formula, symmetry, system, theory, remark, result
Sc2YLaO6, P-3m1, +0.75% isotropic strain within the (0001) plane, PET-OMat-S (machine-learned potential), -, "energy relative to the unstrained cell 1.134 meV/atom; mean in-plane stress, positive in tension 1.647 GPa"
wurtzite ZnSe, P63mc, +0.75% isotropic strain within the (0001) plane, PET-OMat-S+D3(BJ) (machine-learned potential), -, "energy relative to the unstrained cell 0.985 meV/atom; mean in-plane stress, positive in tension 0.916 GPa"
SnSe, Cmcm, -1.5% uniaxial strain along [100], vdW-DF-C09, -, "energy relative to the unstrained cell 1.168 meV/atom; uniaxial stress, positive in tension -0.929 GPa"
MoW2, P-3m1, "+3% biaxial strain in (0001), no Poisson relaxation", EAM (force field), -, "energy relative to the unstrained cell 56.64 meV/atom; mean in-plane stress, positive in tension 18.02 GPa"
rock salt NaBr, -, +3% [001] uniaxial strain, SevenNet-0 (machine-learned potential), -, "energy relative to the unstrained cell 2.114 meV/atom; uniaxial stress, positive in tension 0.777 GPa"
ZnCdCaS3, P3m1, -2% isotropic strain within the (0001) plane, PET-OMat-S (machine-learned potential), -, "energy relative to the unstrained cell 5.451 meV/atom; mean in-plane stress, positive in tension -1.744 GPa"
NiCo3Si8, R-3m, -3% [1-100] uniaxial strain, GFN1-xTB (tight binding), -, "energy relative to the unstrained cell 4.878 meV/atom; uniaxial stress, positive in tension -3.737 GPa"
zinc blende Si0.5Ge0.5, -, under +1.8% shear between [110] and [001], DFT-PBE, -, energy relative to the unstrained cell 1.492 meV/atom; shear stress 1.202 GPa
AgScBr4, P2/m, "ε = -2.4% along [001], all other strain components zero", PET-MAD-S 1.6+D3(BJ) (machine-learned potential), -, "energy relative to the unstrained cell 2.135 meV/atom; uniaxial stress, positive in tension -0.976 GPa"
ordered Ta0.5Nb0.5O2, P21/c, "+3.6% biaxial strain in (100), no Poisson relaxation", SevenNet-l3i5 (machine-learned potential), -, "energy relative to the unstrained cell 48.57 meV/atom; mean in-plane stress, positive in tension 16.22 GPa"
B2NP, R3m, -2% biaxial strain in the (0001) plane, DFT (LDA), -, "energy relative to the unstrained cell 11.60 meV/atom; mean in-plane stress, positive in tension -11.13 GPa"
4H-SiC, -, "+4.5% biaxial strain in (0001), no Poisson relaxation", Tersoff (force field), -, "energy relative to the unstrained cell 71.71 meV/atom; mean in-plane stress, positive in tension 22.34 GPa"
Ti2HfSr3O9, P4/mmm, -2.4% [001] uniaxial strain, DFT-r2SCAN, -, "energy relative to the unstrained cell 8.182 meV/atom; uniaxial stress, positive in tension -8.753 GPa"
RbC8, P6/mmm, "+2% biaxial strain in (0001), no Poisson relaxation", DFT-PBE, doubtful, energy relative to the unstrained cell 20.91 meV/atom
InGa2Al3N6, P3m1, "-2.4% biaxial strain in the (10-10) plane, other dimensions held", PET-OMat-S+D3(BJ) (machine-learned potential), -, "energy relative to the unstrained cell 18.81 meV/atom; mean in-plane stress, positive in tension -11.39 GPa"
γ′-Fe4C, -, "ε = +3% along [111], all other strain components zero", SevenNet-l3i5 (machine-learned potential), -, "energy relative to the unstrained cell 8.813 meV/atom; uniaxial stress, positive in tension 9.020 GPa"
NbRuBa2O6, P4/mmm, +1.5% isotropic strain within the (110) plane, SevenNet-l3i5 (machine-learned potential), -, "energy relative to the unstrained cell 4.873 meV/atom; mean in-plane stress, positive in tension 3.677 GPa"
ordered Ga0.5Al0.5Sb, C2/m, -2% isotropic strain within the (001) plane, PET-OMAD-S (machine-learned potential), -, "energy relative to the unstrained cell 4.188 meV/atom; mean in-plane stress, positive in tension -1.494 GPa"
SnMgS2, -, "ultrathin sheet, uniaxial ε = +4% along the shortest lattice translation", DFT-PBE, -, "energy relative to the unstrained cell 5.349 meV/atom; uniaxial stress, positive in tension 1.252 N/m"
BN, -, "ultrathin sheet, in-plane strain: +0.75%, biaxial", DFT-PBEsol, -, "energy relative to the unstrained cell 3.244 meV/atom; mean in-plane stress, positive in tension 2.606 N/m"
ordered WSe0.25S1.75, Cm, "-3% biaxial strain in (100), no Poisson relaxation", PET-OMat-S+D3(BJ) (machine-learned potential), -, "energy relative to the unstrained cell 29.46 meV/atom; mean in-plane stress, positive in tension -9.387 GPa"
GaCuO2, R3m, +2.4% isotropic strain within the (10-10) plane, SevenNet-l3i5 (machine-learned potential), -, "energy relative to the unstrained cell 4.593 meV/atom; mean in-plane stress, positive in tension 2.498 GPa"
ordered Mg0.5Zn0.5O, P3m1, -4.5% isotropic strain within the (0001) plane, DFT-PBEsol, -, "energy relative to the unstrained cell 34.11 meV/atom; mean in-plane stress, positive in tension -10.57 GPa"
SnSiO4, Cmmm, -2% biaxial strain in the (001) plane, rigid-ion Morse (force field), -, "energy relative to the unstrained cell 12.75 meV/atom; mean in-plane stress, positive in tension -10.39 GPa"
TiZrBa2O6, P4/mmm, +3% isotropic strain within the (001) plane, PET-OMAD-S+D3(BJ) (machine-learned potential), -, "energy relative to the unstrained cell 24.89 meV/atom; mean in-plane stress, positive in tension 9.356 GPa"
Ga2In4PAs5, C2, "+1.5% biaxial strain in (001), no Poisson relaxation", DFT-PBEsol, -, "energy relative to the unstrained cell 4.509 meV/atom; mean in-plane stress, positive in tension 1.890 GPa"
LiCaMg2, P4/mmm, +2.4% biaxial strain in the (001) plane, SCAN, doubtful, energy relative to the unstrained cell 4.112 meV/atom
ordered Ta0.5Nb0.5Al3, C2/m, +3.6% isotropic strain within the (001) plane, PET-MAD-S 1.6 (machine-learned potential), -, "energy relative to the unstrained cell 31.21 meV/atom; mean in-plane stress, positive in tension 8.327 GPa"
monoclinic NbAlO4, -, under +1.8% shear between [001] and [010], DFT-PBEsol, -, energy relative to the unstrained cell 0.813 meV/atom; shear stress 1.250 GPa
PbGeO3, Cm, +1% [100] uniaxial strain, PET-OMAD-S (machine-learned potential), -, "energy relative to the unstrained cell 0.121 meV/atom; uniaxial stress, positive in tension 0.252 GPa"
WMoSe4, P-6m2, +0.8% biaxial strain in the (0001) plane, rev-vdW-DF2, -, "energy relative to the unstrained cell 1.664 meV/atom; mean in-plane stress, positive in tension 1.696 GPa"
Ruddlesden–Popper Ti2Sr3O7, I4/mmm, -0.8% [110] uniaxial strain, rigid-ion Morse (force field), -, "energy relative to the unstrained cell 0.563 meV/atom; uniaxial stress, positive in tension -1.730 GPa"